Computed values

Formula; System; Method; Remark; Arrhenius activation energy of the reaction from the adsorbed state (250 °C) [eV]; Log10 of the rate constant of the reaction from the adsorbed state in s⁻¹ (250 °C); Log10 of the reaction probability per collision (250 °C)
model native oxide of Cu: Cu₂O(100), bridging OH coverage 5.6 per nm²; "reaction O-H* + HfCl4 → O-HfCl3* + HCl at a full inhibitor layer of 3-hexyne (bound by hexyne + H* → C6H11*; 2.8 per nm²), in-plane cell area 1.43 nm², pressure of the gas 10 Pa"; transition-state theory on rev-vdW-DF2//r2SCAN+rVV10; "not checked against measurements; a higher saddle may lie on the way; an unconfirmed saddle; the rate leaves out the wait in a deeper state, so may be far too fast; with estimated vibrations"; 0.75; 5.9; -4.1